compound, space group, functional, result
TiNi9In2, P4/mmm, r²SCAN, interband ε2 (3 eV) 13; interband ε2 (5 eV) 6.9
Hf3TiSb2P2, P3m1, r²SCAN, interband ε2 (0.5 eV) 57; interband ε2 (0.75 eV) 43; interband ε2 (1 eV) 34; interband ε2 (1.25 eV) 27; interband ε2 (1.5 eV) 22; interband ε2 (2 eV) 15
WFeAl, I4mm, r²SCAN, interband ε2 (0.5 eV) 26; interband ε2 (0.75 eV) 29; interband ε2 (1 eV) 24; interband ε2 (1.25 eV) 19; interband ε2 (1.5 eV) 20; interband ε2 (2 eV) 23
ScNi3Al2, P6/mmm, r²SCAN, interband ε2 (3 eV) 10; interband ε2 (5 eV) 5.6